| Compound | Case | Method | Remark | Quadrupole coupling constant C_Q of ¹¹⁵In [MHz] |
|---|---|---|---|---|
| glassy InGaZnO$_{4}$ | In atom (bonded to 6 O at 2.05 to 2.37 Å), pristine structure from quench run 7 | r2SCAN with semicore states | such values missed their lab check, which had only other elements; a learned potential made the glass | -222 |